Calculated properties

* MgHN (space group Ama2): r2SCAN ΔE_f -0.76 eV per atom
* ScPdGa (space group P-6m2): BEEF-vdW volume 17.9 Å3/atom
* ordered In0.5Ga0.5Se (space group Cm): LDA ΔE_f -0.46 eV per atom
* TaCoRh (space group C2/m): PET-OMat-S (machine-learned potential) lowest q = 0 optical phonon frequency ν_opt (minus sign if imaginary) 101.7 cm⁻¹